DFT results

According to DFT-PBE, NaPdGa6 (space group P4/mmm) has an E_f of -0.3 eV per atom.
According to DFT-PBEsol, LiMg14Hf (space group Amm2) has an E_f of 0.1 eV per atom.
According to DFT-PBE, Ta2WN3 (space group #189) has an E_f of -0.8 eV per atom.
At the AM05 level, Cu6GaBi (space group #25) (remark: doubtful: it includes the strain energy of another functional's geometry) shows an E_f of 0.1 eV per atom.
According to DFT-PBE, ZrTi3Si4 (space group #6) has an E_f of -0.8 eV per atom.
According to DFT-PBE, Pb2LaTaO6 (space group #12) (remark: doubtful: it includes the strain energy of another functional's geometry) has an E_f of -2.3 eV per atom.
At the PW91 level, Co2PdSi6 (space group #71) shows an E_f of -0.3 eV per atom.
At the DFT (LDA) level, CoNiCu2 (space group #156) (remark: doubtful: it includes the strain energy of another functional's geometry) shows an E_f of 0.0 eV per atom.
At the DFT-PBEsol level, Ni2IrCuAl2 (space group #115) shows an E_f of -0.1 eV per atom.
According to AM05, NaBBr4 (space group #63) (remark: doubtful: it includes the strain energy of another functional's geometry) has an E_f of -0.9 eV per atom.
At the TPSS level, Pb3ZrHf2O9 (space group #6) (remark: doubtful: it includes the strain energy of another functional's geometry) shows an E_f of -2.6 eV per atom.
At the DFT-PBEsol level, PdCo2Pt3Ni2 (space group #99) shows an E_f of 0.0 eV per atom.
At the PET-OMat-S (machine-learned potential) level, Mg4Bi2BrCl (space group #10) (remark: doubtful: the cells may differ in a second way, such as a distortion that only some of them made, so their differences needn't come from the stated change) shows an E_f of -0.7 eV per atom.
At the DFT-PBE level, InGaSbAs (space group #160) shows an E_f of -0.1 eV per atom.
According to DFT (LDA), In2GaAl3N6 (space group P3m1) (remark: doubtful: it includes the strain energy of another functional's geometry) has an E_f of -1.0 eV per atom.
At the DFT-PBE level, MnMg2In (space group Fm-3m) shows an E_f of 0.1 eV per atom.
At the WC level, YInZr2N4 (space group Cmmm) (remark: doubtful: it includes the strain energy of another functional's geometry) shows an E_f of -1.3 eV per atom.
According to DFT-r2SCAN, CoFe (space group #166) (remark: doubtful: it includes the strain energy of another functional's geometry) has an E_f of 0.0 eV per atom.
At the rev-vdW-DF2 level, hexagonal Sb2Ge2Te5 shows an E_f of -0.1 eV per atom. In the lab, it shows a formation enthalpy of -96.16 kJ/mol (layered tetradymite-like, 298 K, silver-saturated, extrapolated from 455-505 K, EMF of galvanic cells).
At the WC level, CuBO2 (space group P21/c) (remark: doubtful: it includes the strain energy of another functional's geometry) shows an E_f of -1.5 eV per atom.
According to DFT (LDA), Mn6SiSnC2 (space group P4/mmm) has an E_f of -0.1 eV per atom.
According to PET-OMat-S (machine-learned potential), Cd8S5Se3 (space group P3m1) has an E_f of -0.6 eV per atom.
At the vdW-DF-C09 level, MgCdCu2O4 (space group #160) (remark: doubtful: it includes the strain energy of another functional's geometry) shows an E_f of -1.3 eV per atom.
At the DFT-PBEsol level, SnMoSSe3 (space group #156) (remark: doubtful: it includes the strain energy of another functional's geometry) shows an E_f of -0.3 eV per atom.